Computed values

DFT-LDA predicts that a neutral Na vacancy (site 1 of 2) in KNa2YI6 in R3 (30-atom cell) (remark: doubtful: the moment doesn't fit the electron count, so bands are partly filled on this k-mesh) has a net spin magnetization integrated over the cell of 0.873 μB and a largest atomic spin magnetic moment of 0.131 μB. WC gives a neutral V_Na center in antifluorite Na2Se in #225 (periodic cell with 24 atoms) a net spin magnetization integrated over the cell of 0.979 μB and a largest atomic spin magnetic moment of 0.143 μB. HSE predicts that a Ge_P center in a sheet of CaPS3 (on 1 of 6 sublattice sites) has a net spin magnetization integrated over the cell of 1 μB. SCAN+rVV10 gives Re substituting for Sn in chalcopyrite ZnSnAs2 in I-42d (1 in 8) a net spin magnetization integrated over the cell of 0.998 μB and a largest atomic spin magnetic moment of 0.709 μB.